| Formula | Symmetry | Functional | Remark | Energy of mixing from Sr2Pd4As2SbP and Sr2Pd4As2BiP in the P4mm structure [meV/atom] |
|---|---|---|---|---|
| Sr4Pd8As4BiSbP2 | I4mm | GGA-PBEsol | doubtful: it includes the strain energy of another functional's geometry | 1.213 |